formula & case & theory & remark & result \\
\hline
surface reaction CH$_{3}$CH$_{2}$I_ads → CH$_{2}$CH$_{2}$I_ads + H_ads on Mo(110) with 1.7 × 10¹⁴ cm⁻² of preadsorbed C$_{6}$H$_{6}$ & 1.75 nm² cell & harmonic transition-state theory on r²SCAN+rVV10//rev-vdW-DF2 & the same calculation in rev-vdW-DF2 missed its lab check on clean surfaces' barriers; the saddle is mainly another motion than the bond's breaking; may be too fast, as any rise to the separated fragments isn't counted; a reactant or product has no intact minimum; further bonds break past the saddle & 200 °C forward rate constant, log10(k/s⁻¹) 13.0; 300 °C forward rate constant, log10(k/s⁻¹) 13.1; 400 °C forward rate constant, log10(k/s⁻¹) 13.1 \\
reaction Rh(CH2CHCHCH2)(Cp)* + O* → Rh(CH2CHCHCH2)* + cyclo[CH(O)CHCHCHCH]* on Rh(211) & - & harmonic transition-state theory on r²SCAN+rVV10//rev-vdW-DF2 & the same calculation in rev-vdW-DF2 missed its lab check on barriers; the path may rise further; a much lower path may exist; only an estimate, as no saddle converged; the slab's lower magnetic state isn't used & log10 k$_{fwd}$ (s⁻¹ per site, unit coverages) at 200 °C -17.1; log10 k$_{fwd}$ (s⁻¹ per site, unit coverages) at 300 °C -12.1; log10 k$_{fwd}$ (s⁻¹ per site, unit coverages) at 400 °C -8.6; lg(k$_{rev}$/s⁻¹) at 300 °C, site-normalised, unit coverages -13.0 \\